Calculated properties

Compound; Space group; Method; d_NN(Sc–Zn) [Å]; d_NN(Sc–Al) [Å]
tetragonal Sc3ZnAl2; P4/mmm, no. 123; r2SCAN; 2.87; 2.93